According to r2SCAN+rVV10, monoclinic Fe2Tl3Se4 (C2/m) has a magnetic moment of 0.0 μB/atom. At the r2SCAN+rVV10 level, K3Pa2NpSe6 (C2/m) shows a largest sphere-integrated spin magnetic moment of 3.80 Bohr magnetons. At the DFT (r2SCAN) level, LaFe2In (Pmma) shows a modulus of rigidity of 23.7 GPa, a Young's modulus of 63.7 GPa, a negative ratio of transverse to axial strain of 0.34, a ρ of 7.32 g/cm^3, a bulk modulus of 65.9 GPa and a universal anisotropy of 9.6. According to DFT (r2SCAN), orthorhombic NaIO2F2 (Cmcm) has an energy spacing of the two uppermost valence bands of 0.00 eV. At the DFT (r2SCAN) level, RhGe13Si17P (P1) shows a cell volume per atom of 21 Å³ per atom. At the hybrid DFT (HSE06) level, Mn2FeTaO6 (R3) shows a calculated electronic band gap of 2.8 eV. According to DFT (r2SCAN), orthorhombic ZnCa2Sr5 (Pbam) has a resistivity × MFP, worst axis of 66.9 ×10⁻¹⁶ Ω m². According to DFT (r2SCAN), tetragonal Al3Cu2Co (P4/mmm) has a shortest Co–Al bond length of 2.46 Å and a shortest Cu–Al bond length of 2.55 Å. According to r2SCAN shifted to the HSE06 gap, orthorhombic HgPb2F6 (Immm) has a refractive index along the a axis at 589 nm of 1.83, a nb(589 nm) of 1.84 and a n (E ∥ c, λ = 589 nm) of 1.85. At the DFT (r2SCAN) level, monoclinic InRhBa (P21/c) shows an interband imaginary permittivity ε″ at 0.5 eV of 69, an interband imaginary permittivity ε″ at 0.75 eV of 31, an interband imaginary permittivity ε″ at 1 eV of 21, an interband imaginary permittivity ε″ at 1.25 eV of 16, an interband imaginary permittivity ε″ at 1.5 eV of 14 and an interband imaginary permittivity ε″ at 2 eV of 14. At the r2SCAN+rVV10 level, monoclinic C7H7ClN2 (Cc) shows an energy above the hull (EAH) of 229 meV per atom, an E_coh of 4.88 eV per atom and a ρ of 1.51 g/cm^3. According to DFT (r2SCAN), trigonal In2Mg7 (P-31m) has a shortest Mg–In bond length of 3.13 Å and a shortest Mg–Mg distance of 3.13 Å. According to DFT (r2SCAN), orthorhombic Ti3SbN (Cmcm) has a N NQCC (absolute value) of 0.420 MHz and a highest nuclear quadrupole resonance frequency of nitrogen of 0.410 MHz. According to DFT (r2SCAN), orthorhombic Ga2PdLa (Cmmm) has a real dielectric function ε1(633 nm) of -3.9 and an Im(ε) at 633 nm of 14. At the DFT (r2SCAN) level, Ni4IrSn (C2/m) shows an EFG Vzz (Sn) of 5.47 ×10²¹ V/m² and a ηQ(Sn) of 0.04. According to DFT (r2SCAN), cubic NpBa6O8 (Fm-3m) has a shortest Np–O bond length of 2.27 Å and a shortest Ba–O bond length of 2.73 Å. At the r2SCAN+rVV10 level, Bi2MgSe4 (Fd-3m) shows an electron effective mass of 0.26 m_e. At the DFT (r2SCAN) level, TaNiVS4 (Imma) shows a Ta NQCC (absolute value) of 756 MHz, a highest nuclear quadrupole resonance frequency of tantalum of 162 MHz, an EFG Vzz (V) of 3.72 ×10²¹ V/m², a ηQ(V) of 0.46, a V NQCC (absolute value) of 4.68 MHz and a highest nuclear quadrupole resonance frequency of vanadium of 0.980 MHz. At the r2SCAN+rVV10 level, rhombohedral Sn2BaSb2 (R-3m) shows an interband imaginary permittivity ε″ at 3 eV of 26 and an interband imaginary permittivity ε″ at 5 eV of 2.7. At the DFT (r2SCAN) level, tetragonal CoMg3Y4 (P4/mmm) shows an unscreened Drude plasma energy of 3.17 eV, a minimum principal-axis bare plasma energy ħω_p,min of 2.39 eV, a ħω of the lowest plasmon of 11.74 eV, a plasmonic quality factor −ε1/ε2 at 633 nm of 0.12, a solar absorptance of an opaque sample of 44 % and a luminous transmittance of a 10 nm thick film of 32 %. At the r2SCAN+rVV10 level, monoclinic BiSb5 (Cc) shows a bulk modulus K of 37 GPa. At the DFT (r2SCAN) level, YZrCu6 (Pmm2) shows an interband imaginary permittivity ε″ at 3 eV of 11 and an interband imaginary permittivity ε″ at 5 eV of 8.1. According to r2SCAN+rVV10, tetragonal Bi2Nb (I4/mcm) has a real dielectric function ε1(633 nm) of 7.9 and an Im(ε) at 633 nm of 24. According to DFT (r2SCAN), tetragonal Pt2Ni3 (I4/mmm) has an unscreened Drude plasma energy of 6.80 eV, a minimum principal-axis bare plasma energy ħω_p,min of 5.95 eV, a plasmonic quality factor −ε1/ε2 at 633 nm of 0.85, a solar absorptance of an opaque sample of 25 %, a luminous transmittance of a 10 nm thick film of 21 % and a hyperbolic window width of 0.00 eV. According to r2SCAN+U, triclinic Cr5P4O16 (P-1) has a modulus of rigidity of 47.9 GPa, a Young's modulus of 122 GPa, a negative ratio of transverse to axial strain of 0.27, a ρ of 3.55 g/cm^3, a bulk modulus of 83.9 GPa and a universal anisotropy of 0.97. At the r2SCAN shifted to the HSE06 gap + spin-orbit coupling level, tetragonal InPbRbCl4 (I4mm) shows a real part of the refractive index at 589 nm with the electric field perpendicular to c of 2.09 and a n (E ∥ c, λ = 589 nm) of 2.03. According to DFT (r2SCAN), CaH2P2O7 (C2/c) has an elastic constant C11 of 114 GPa, an elastic constant C12 of 30.8 GPa, an elastic constant C13 of 44.3 GPa, an elastic constant C22 of 93.6 GPa, an elastic constant C23 of 35.8 GPa and an elastic constant C33 of 56.3 GPa. According to r2SCAN+U, rhombohedral TiSc2CoO6 (R3) has a Ti NQCC (absolute value) of 10.7 MHz and a highest nuclear quadrupole resonance frequency of titanium of 2.28 MHz. At the r2SCAN+rVV10 level, KLiCdSe2 (P3m1) shows a Li NQCC (absolute value) of 0.147 MHz, a highest nuclear quadrupole resonance frequency of lithium of 0.074 MHz, an EFG Vzz (Cd) of -4.85 ×10²¹ V/m² and a ηQ(Cd) of 0.00. At the DFT (r2SCAN) level, TiV2Si2 (P4/mbm) shows a cell volume per atom of 14 Å³ per atom. According to DFT (r2SCAN), trigonal Al8Mg3Sr (P3m1) has an average partial charge on strontium by Bader partitioning of 1.15 e, an average partial charge on magnesium by Bader partitioning of 1.50 e and an average partial charge on aluminum by Bader partitioning of -0.71 e. According to DFT (r2SCAN), HfZrCo2H6 (Amm2) has a density of states at the Fermi level with spin-orbit coupling of 0.27 per eV per atom and a cohesive energy with SOC of 3.91 eV per atom.